Calculated properties

Q: What does DD-RSH-CAM give for Sr_W in WO3 (tungsten trioxide) [P2_1/c, monoclinic]?
A: The distance from the Sr atom to its nearest neighbour, O (charge +4) is 2.37 Å, the displacement of the Sr atom from the lattice site (charge +4) is 0.42 Å, the distance from the Sr atom to its nearest neighbour, O (charge +2) is 2.31 Å, the displacement of the Sr atom from the lattice site (charge +2) is 0.36 Å, the distance from the Sr atom to its nearest neighbour, O (charge 0) is 2.31 Å and the displacement of the Sr atom from the lattice site (charge 0) is 0.33 Å.

Q: What does PBEsol ΔSCF on r²SCAN+rVV10 geometries give for a C atom (in C5H5Ni; bonded to H, 2 C and Ni; one of 5 alike) of reacted NiCp2 (split into C5H5Ni (on N) and C5H5 (on Ti)) on bare, unpassivated (100) TiN (0.86 nm⁻² coverage) (remark: its lab check passed, but had no case like this; other products may be lower)?
A: The core-level C 1s binding energy (from the Fermi level, calibrated to one measured line) is 284.90 eV.

Q: What does HSE06 (partly with r²SCAN force constants) + T-matrix and Boltzmann transport give for interstitial Co in zinc-blende GaAs [F-43m] (charge +1, 2 unpaired electrons, no free-carrier scattering, 1e20 defects/cm³) (remark: the same calculation in r2SCAN missed its lab check on dopants that give free carriers; the defect's scattering is probably a little low; leaves out scattering by the defect's spin or reorientation)?
A: The mean phonon-defect scattering rate from the force-constant change alone (0.5 THz) is 0.0028 ns⁻¹, the mean phonon-defect scattering rate from the force-constant change alone (1 THz) is 0.046 ns⁻¹, the mean phonon-defect scattering rate from the force-constant change alone (1.5 THz) is 0.40 ns⁻¹, the mean phonon-defect scattering rate from the force-constant change alone (2 THz) is 6.5 ns⁻¹, the mean phonon-defect scattering rate from the force-constant change alone (3 THz) is 20 ns⁻¹ and the mean phonon-defect scattering rate from the force-constant change alone (4 THz) is 6.9 ns⁻¹.

Task: estimate the r²SCAN+rVV10 result for the reaction H(surface) + 1/2 Br2(g) → Br(surface) + 1/2 H2(g) on partially Br-substituted Ge(110):H (one H per top Ge atom, 8.8 H nm⁻² exchanged for Br) (surface area of 1.36 nm² per cell) (remark: this method missed its lab check on metals; a rebuilt layer, which a real surface needn't reach).
Answer: mean reaction energy (from zero up to this coverage) -1.15 eV

Q: What does LAK on r²SCAN geometries give for an O atom (bonded to 1 In, 1 Ga and 2 Zn; 2.51 Å from the defect) at an O vacancy with one H 2.9 Å away (charge -1; as H on metal; the missing O was bonded to 2 Ga and 1 Zn; the metals nearest to the vacant site are In at 2.1 Å, In at 2.1 Å, Zn at 2.2 Å, Zn at 3.3 Å and Ga at 3.4 Å) in amorphous indium gallium zinc oxide with an atomic ratio of In:Ga:Zn = 2:1:2 (remark: such values missed their lab check; a learned potential made the glass; it may ionize in a larger cell; metals trap two of the electrons, and in HSE06 such forms are almost never as stable as charge +1; includes a lasting rearrangement of the glass)?
A: The quadrupole coupling C_Q of ¹⁷O is 3.97 MHz.

Task: estimate the LAK on r²SCAN geometries result for an O atom (bonded to 4 In at 2.23 to 2.30 Å) in amorphous indium gallium zinc oxide with an atomic ratio of In:Ga:Zn = 3:1:1 (quenched sample no. 7, free of defects) (remark: such values missed their lab check; a learned potential made the glass).
Answer: quadrupole coupling C_Q of ¹⁷O 2.38 MHz

Q: What does LC-ωPBE-D3(BJ)/SMD//B3LYP-D4 with no outer waters give for the aqueous conversion of [Ge(C2O4)(H2O)] (distorted trigonal pyramidal, singlet, ligand bound by 2 carboxyl O) to [Ge(C2O4)(H2O)2] (seesaw, singlet, ligand bound by 2 carboxyl O) (balanced by liquid water; ligand, in any protonation state: oxalate) (remark: not checked against measurements)?
A: The standard Gibbs energy change at 25 °C is 11.8 kJ/mol.

Task: estimate the B3LYP-D4/C-PCM with no outer waters result for [RuBr(H2O)5]+ in water (six-coordinate octahedral, total spin 0).
Answer: O-H bond length of the most positive H 0.972 Å, zero-point energy 332.7 kJ/mol and coordination number of Ru 6

Task: estimate the HSE06 hybrid DFT result for a V_O defect in the vicinity of the interface between HfO2/SiO2 and Si0.5Ge0.5(001) coherently strained to Si (1.1 Å into the amorphous SiO2 from interface 1, the upper (001) face of Si0.5Ge0.5 against SiO2, total charge 0, reaction: Si-Si + H2O → Si-OH + H-Si) (remark: one path at one site in one model; may include a change elsewhere in the stack; not checked against measurements).
Answer: energy of the initial state relative to the neutral site alone and H2O in the gas -0.09 eV, energy of the transition state relative to the neutral site alone and H2O in the gas 0.37 eV and energy of the final state relative to the neutral site alone and H2O in the gas -2.37 eV

Q: What does r2SCAN meta-GGA give for interstitial-type C defect near the boundary of non-crystalline HfO2 on non-crystalline InGaZn4O7 (0.4 Å deep in a-HfO2 from interface 2, 3 O bonded in charge state +4, 2 O + 1 Zn bonded in charge state +2) (remark: one site in one model; a metastable level in HSE06; not converged with the cell's size; the same calculation in HSE06 missed its lab check)?
A: The transition level above valence band of amorphous InGaZn4O7 (+3/+2) is 1.22 eV.

Q: What does LAK on r²SCAN geometries give for an O atom (bonded to 1 In, 1 Ga and 2 Zn; 3.05 Å from the defect) at an O vacancy holding two H (charge +2; as one H on metal and a hydroxyl; the missing O was bonded to 2 In and 2 Zn; nearest metals In at 1.9 Å, Zn at 2.1 Å, Zn at 2.2 Å, Ga at 3.1 Å and In at 3.2 Å) in amorphous indium gallium zinc oxide with an atomic ratio of In:Ga:Zn = 1:1:4 (remark: such values missed their lab check; a learned potential made the glass)?
A: The quadrupole coupling C_Q of ¹⁷O is 3.06 MHz.

Q: What does rev-vdW-DF2 give for the bond-breaking step that turns adsorbed SiF3CH3 into adsorbed SiF2CH3 plus fluorine adatom on Si/Ti-terminated Ti5Si3(0001) (remark: this method missed its lab check; the program warned about an electronic state)?
A: The activation barrier from the adsorbed reactant is 0.03 eV and the energy of the transition state relative to the gas-phase reactant is -1.35 eV.

Task: estimate the optB88-vdW on rev-vdW-DF2 geometries result for an ordered monolayer of the alkyne C8H6 (R-C≡CH → RCC* + ½ H2, R = phenyl) on unmodified nickel (111) (packing density 3.85 molecules/nm², 2 per supercell) (remark: not checked against measurements).
Answer: reaction energy per molecule (from the uncoated surface and the gas, negative if favourable) -2.17 eV

Q: What does r²SCAN-D4//ωB97X-D3(BJ) give for the gas-phase dissociative electron attachment e⁻ + BMe2(dmae) → BMe2⁻ + dmae (dmae: 2-dimethylaminoethoxo) (remark: not checked against measurements)?
A: The thermochemical threshold energy at 0 K is 5.49 eV.

Q: What does HSE06+D3(BJ) give for interstitial H near the interface of amorphous Al2O3 on monolayer MoS2 (2.4 Å into the amorphous Al2O3 from interface 1, bonded to 1 O at charge +1, bonded to 1 H at charge -1, Fermi level at the VBM of monolayer MoS2, against H2 molecules) (remark: one site in one model; not checked against measurements)?
A: The formation energy (charge 0) is 2.21 eV.

Q: What does HSE06 on r²SCAN geometries give for an In atom (bonded to 5 O; 3.06 Å from the defect) at an O vacancy with one H 2.6 Å away (charge -1; as H on metal; the missing O was bonded to 4 In; the metals nearest to the vacant site are In at 1.8 Å, In at 2.1 Å, In at 2.3 Å, In at 3.0 Å and In at 3.9 Å) in amorphous In2O3 (remark: such values missed their lab check, which had only other elements; a learned potential made the glass; it may ionize in a larger cell; metals trap two of the electrons, and in HSE06 such forms are almost never as stable as charge +1; the sign means little, as η is near 1)?
A: The quadrupole coupling C_Q of ¹¹⁵In is -179 MHz.

Q: What does transition-state theory on HSE06-D3(BJ)//r²SCAN+rVV10 give for the reaction AlMe2* → AlMe* + Me* (further dissociation; following AlMe3 → AlMe2* + Me*; the grafted Al is bonded to two O of the surface) on clean monoclinic HfO2(-111) (in-plane supercell area of 1.31 nm²) (remark: not checked against measurements)?
A: The log10 of the rate constant of crossing the barrier in s⁻¹ (100 °C) is 0.3, the log10 of the rate constant of crossing the barrier in s⁻¹ (200 °C) is 2.9, the log10 of the rate constant of crossing the barrier in s⁻¹ (300 °C) is 4.5 and the log10 of the rate constant of crossing the barrier in s⁻¹ (400 °C) is 5.7.

Q: What does r2SCAN meta-GGA give for the substitutional Al-Co pair (both on Cu sites) in Cu (copper) [Fm-3m, cubic] (3.57 Å pair in a 108-site cell, parent sites 3.57 Å apart, 4 host atoms common to both first shells)?
A: The change in the relaxation volume on pairing is -0.1 Å³, the largest displacement of a host atom is 0.02 Å, the Bader charge of Al is 1.76 e, the shortest Al-Cu distance is 2.54 Å, the displacement of Al off the lattice site is 0.00 Å and the Bader charge of Co is 0.20 e.

Q: What does ωB97M-V/C-PCM//B3LYP-D4 give for the reaction in which HF2⁻, accompanied by NH4⁺, splits the Si–N bond of the silicon nitride model fragment Si(OH)2F-NHSiH3 in an aqueous medium (explicit solvation by 3 extra waters, 1 molar etchant in preassociated form, associative channel) (remark: this method missed its lab check)?
A: The Gibbs energy of the reactant complex relative to the separated reactants (25 °C) is 18.6 kJ/mol, the Gibbs energy of the first transition state relative to the separated reactants (Si-F forms, 25 °C) is 51.4 kJ/mol, the Gibbs energy of the first intermediate relative to the separated reactants (adduct, 25 °C) is 17.9 kJ/mol, the Gibbs energy of the second transition state relative to the separated reactants (H transfer, 25 °C) is 30.5 kJ/mol, the Gibbs energy of the second intermediate relative to the separated reactants (adduct, 25 °C) is -0.1 kJ/mol and the Gibbs energy of the third transition state relative to the separated reactants (Si-N breaks, 25 °C) is 7.9 kJ/mol.

Task: estimate the RPBE result for Ag substituting for Al at the (211) twin boundary in θ-CuAl2 (1.36 solute atoms per nm²) (remark: not checked against measurements; may include another fault beside the boundary).
Answer: segregation energy from the same sort of site in bulk CuAl2 (negative if bound) (most stable site) -0.34 eV

Task: estimate the r2SCAN meta-GGA result for an O atom (bonded to 1 In and 2 Ga; 3.49 Å from the defect) at an O vacancy (charge 0; the missing O was bonded to 2 In and 2 Ga; nearest metals In at 1.8 Å, Ga at 2.1 Å, Ga at 2.1 Å, In at 2.6 Å and Ga at 3.3 Å) in amorphous oxide of In and Ga in the atomic ratio 1:2 (remark: such values missed their lab check; a learned potential made the glass).
Answer: quadrupole coupling C_Q of ¹⁷O 4.62 MHz and field-gradient asymmetry η 0.45

Task: estimate the HSE06 hybrid DFT result for the (Al_Si + Si_N) complex in beta-silicon nitride [P6_3/m, hexagonal] (charge +1, spin 1/2, on the N site with 3 Si at a mean 1.73 Å, about C1 symmetry, nucleus: N with 2 Si at 1.68 to 1.71 Å and 1 Al at 1.79 Å, 2.67 Å from the atom with the most spin) (remark: this charge is never the stable one; the sign means little, as η is near 1).
Answer: quadrupole coupling eQVzz/h of ¹⁴N -1.05 MHz and field-gradient asymmetry η 0.99

Task: estimate the HSE06//r²SCAN+rVV10 result for the reaction O(surface) + F2(g) → 2 F(surface) + 1/2 O2(g) on SrO-terminated tetragonal SrTiO3(001), initially bare, with 2.5 O per nm² each replaced by 2 F (surface area of 1.21 nm² per cell) (remark: not checked against measurements).
Answer: mean reaction energy (from zero up to this coverage) -5.71 eV

Task: estimate the r2SCAN meta-GGA result for a Ga atom (with a share of the trapped electrons; neighbours O at 1.86, 1.89 and 1.91 Å; nearest metal Ga at 2.38 Å; 1.63 Å from the defect) at an O vacancy holding one H (charge -1; as H on metal; the missing O was bonded to 1 In and 2 Ga; nearest metals Ga at 1.4 Å, Ga at 1.6 Å, In at 2.4 Å, Ga at 2.8 Å and Ga at 3.4 Å) in amorphous oxide of In and Ga in the atomic ratio 1:5 (remark: a learned potential made the glass; metals trap two of the electrons, and in HSE06 such forms are almost never as stable as charge +1).
Answer: gain of s electrons in the atom's sphere (relative to the same atom without the defect) 0.11

Task: estimate the r²SCAN on r²SCAN+rVV10 geometries result for a C atom (in C11H10Co2O5; bonded to 2 C and 2 Co) of the adsorbed product of the step CCTBA → CO* + C11H10Co2O5* (CCTBA dissociates at its Co-C bond) on Al(111) (clean surface) (0.91 nm⁻² coverage) (remark: the product may have lower forms).
Answer: Bader charge of C (ground state) -0.21 e

Task: estimate the binary-encounter-Bethe (BEB) theory on G0W0 levels//ωB97X-D3(BJ) result for gaseous Si(OH)3 (name: trihydroxosilicon) (remark: not checked against measurements).
Answer: electron-impact ionization rate coefficient (Maxwellian electrons, kT = 2 eV) 2.2e-16 m³/s, electron-impact ionization rate coefficient (Maxwellian electrons, kT = 3 eV) 1.6e-15 m³/s, electron-impact ionization rate coefficient (Maxwellian electrons, kT = 5 eV) 1e-14 m³/s and electron-impact ionization rate coefficient (Maxwellian electrons, kT = 10 eV) 5.5e-14 m³/s

Q: What does HSE06 hybrid DFT give for Pt on Se's site in free-standing monolayer InSe (remark: such values missed their lab check)?
A: The transition level above valence band (0/-1) is 2.56 eV, the transition level below conduction band (0/-1) is -0.29 eV and the transition level relative to the vacuum level (0/-1) is -3.87 eV.

Q: What does r²SCAN+rVV10 give for a freestanding (011)-oriented Hf0.5Zr0.5O2 thin film 16 cation layers thick, cut from the ferroelectric orthorhombic Pca2_1 phase (polarization along the c axis, alternating Hf/Zr layers, bare surfaces) (remark: not checked against measurements; it may have no barrier to the lower form; only metastable)?
A: The effective coordination number in cation layer 7 (counted from the polarization's positive face) is 6.5, the effective coordination number in cation layer 8 (counted from the polarization's positive face) is 6.5, the effective coordination number in cation layer 9 (counted from the polarization's positive face) is 6.5, the effective coordination number in cation layer 10 (counted from the polarization's positive face) is 6.5, the effective coordination number in cation layer 11 (counted from the polarization's positive face) is 6.5 and the effective coordination number in cation layer 12 (counted from the polarization's positive face) is 6.5.

Task: estimate the PBE0-D3(BJ)/SMD//B3LYP-D4 result for the aqueous reaction Si(CH3)2(OSiH3)(C(CH3)3) + H3PO4 → Si(CH3)2(C(CH3)3)(OP(O)(OH)2) + SiH3(OH) (undissociated molecules at 1 mol/L in pure water, no explicit solvent) (remark: checked against only a few measurements).
Answer: Gibbs energy of reaction at 25 °C -2.3 kJ/mol

Task: estimate the rev-vdW-DF2//r²SCAN+rVV10 result for the reaction Ga* + 3 F* + SiBr4(g) → GaF2Br(g) + SiFBr3(g) at the added Ga atom (originally bonded to 6 F) on GaF3(01-12) slab with one more GaF3 unit (surface area of 2.01 nm² per cell) (remark: r2SCAN+rVV10 missed its lab check on which materials etch).
Answer: overall reaction energy per atom removed 1.12 eV

Q: What does optB86b-vdW on r²SCAN geometries give for Pd on W's site in W2C [P-31m] (rich limits set by the pure elements or spontaneous vacancies, ignoring other compounds) (remark: not checked against measurements)?
A: The solution energy (W-rich, Pd from bulk Pd) is 1.13 eV and the solution energy (C-rich, Pd from bulk Pd) is 1.05 eV.

Task: estimate the r²SCAN+rVV10 result for the reaction Ge-Se + NH3 → Ge-NH2 + H-Se of one molecule with one Ge-Se bond in a-GeSe2 (single reaction site picked for a low TS: breaking bond 2.37 Å, first shell of attacked Ge 4 Se, first shell of leaving Se 2 Ge, angle at leaving atom 101°) (remark: a learned potential made the glass; a higher saddle may lie on the way).
Answer: zero-point correction to the transition-state energy (relative to the free gas and the empty glass) -0.05 eV